Calculated properties

Task: estimate the DFT-PBEsol result for ordered CsSr0.5Ca0.5Br3 (Fm-3m) (remark: doubtful).
Answer: hole mass (harmonic mean over directions) 1.432 m_e

Task: estimate the DFT-HSE06 result for TaCu3 (P4/mmm).
Answer: theoretical band gap 0.00 eV

Q: What does r2SCAN+D4 give for LiMg2GaS4 (I-42m)?
A: The hole mass (harmonic mean over directions) is 0.751 m_e.

Q: What does rVV10 give for CuAgS2C2O6F6 (R3)?
A: The formation energy is -1.24 eV/atom.

Q: What does SevenNet-l3i5 (machine-learned potential) give for LaNiAs (P63/mmc)?
A: The formation energy is -1.09 eV/atom.

Task: estimate the WC result for BeZnTe2 (P-4m2).
Answer: volume 24.8 Å³/atom

Q: What does DFT (LDA) give for Li3In (Fm-3m) (pressure: 3 GPa)?
A: The lowest optical phonon at the zone centre (negative if imaginary) is 240.1 cm⁻¹.

Q: What does PBEsol on HSE06 bands+SOC give for InN (indium nitride) (F-43m) (biaxially strained by -0.8% in the (001) plane)?
A: The electron mobility at 300 K (mean over directions) is 10930 cm²/(V s), the electron mobility at 300 K (in the strained plane, on average) is 11250 cm²/(V s), the electron mobility at 300 K (normal to the strained plane) is 10290 cm²/(V s), the hole mobility at 300 K (mean over directions) is 114.7 cm²/(V s), the hole mobility at 300 K (in the strained plane, on average) is 119.6 cm²/(V s) and the hole mobility at 300 K (normal to the strained plane) is 104.7 cm²/(V s).
In experiments on unstrained InN (wurtzite, P63mc), the hole mobility is 30 cm²/(V s) (300 K). In experiments on unstrained InN (zincblende, F-43m), the electron mobility is 220 cm²/(V s) (300 K).

Q: What does BEEF-vdW give for ordered Cd0.25Zn0.75Se0.25Te0.75 (R3m)?
A: The hole mass (harmonic mean over directions) is 0.170 m_e.

Q: What does DFT-PBEsol give for Li2AuCoO4 (Pm)?
A: The formation energy is -1.04 eV/atom.

Q: What does optB86b-vdW give for Zr2Co2NiPd (C2/m)?
A: The density of states within about 0.2 eV of the Fermi level is 1.173 states/eV per atom.

Q: What does DFT-PBEsol give for VW3CN3 (Amm2)?
A: The lowest optical phonon at the zone centre (negative if imaginary) is 139.7 cm⁻¹, the electron-phonon coupling constant λ is 0.488 and the electrons' mean free path at 300 K is 6.415 nm.